## Si (silicon) (Fd-3m), ordered alloy with C substituting for 1 of 32 Si atoms, electrically neutral I-43m cell of Si$_{31}$C, tensile test along [111], fully relaxed apart from the imposed strain
r2SCAN results
[1-10] lateral strain at a longitudinal tensile strain of 1%: -0.2 %
[1-10] lateral strain at a longitudinal tensile strain of 2.5%: -0.4 %
[1-10] lateral strain at a longitudinal tensile strain of 5%: -0.7 %
[1-10] lateral strain at a longitudinal tensile strain of 7.5%: -1.0 %
[1-10] lateral strain at a longitudinal tensile strain of 10%: -1.2 %
[1-10] lateral strain at a longitudinal tensile strain of 12.5%: -1.4 %

## AlN (aluminum nitride) (P6$_{3}$mc), wurtzite-type, compressed along [2-1-10] with transverse and shear stresses relaxed to zero
r2SCAN results
remark: past the first instability in r2SCAN
lateral strain in the [0001] direction at 16% axial compression: 2.2 %
lateral strain in the [0001] direction at 18% axial compression: 2.5 %
lateral strain in the [0001] direction at 20% axial compression: 2.5 %
lateral strain in the [0001] direction at 22% axial compression: 2.7 %
lateral strain in the [0001] direction at 24% axial compression: 2.8 %
lateral strain in the [0001] direction at 26% axial compression: 2.9 %